DFT results

WThN<sub>3</sub> in Pm-3m
functional: r2SCAN+rVV10
calculated band gap E<sub>g</sub>: 0.00 eV

YInSb2O8 in P2
functional: r2SCAN
V/N: 12.5 Å³/atom

SbTe<sub>2</sub> in P-3m1
functional: r2SCAN+rVV10
crystal density: 6.58 g/cm3
E<sub>compound</sub> − E<sub>competing</sub> phases: 64 meV atom⁻¹
cohesive energy per atom: 2.64 eV atom⁻¹
density of states at the Fermi energy: 0.68 per eV per atom

BaSrTi2O6 in Cm
functional: r2SCAN+rVV10
crystal density: 5.61 g/cm3
E<sub>compound</sub> − E<sub>competing</sub> phases: 3 meV atom⁻¹
cohesive energy per atom: 6.61 eV atom⁻¹